First-principles data

When the RP-type layered perovskite Sr4Zr3O10 ((001) layer biaxially strained by 0%, P21/c space group) is calculated with r2SCAN+rVV10 (remark: not checked against measurements; the Ruddlesden-Popper cell can't hold tilts that may lower it), the mean Sr–X distance (X = bonded atom) is 2.636 Å, the shortest bond distance involving strontium is 2.430 Å, the Sr-site ECoN is 7, the Δr_max(Sr) from the ideal site is 0.19 Å, the mean Zr–X distance (X = bonded atom) is 2.095 Å and the shortest bond distance involving zirconium is 2.082 Å.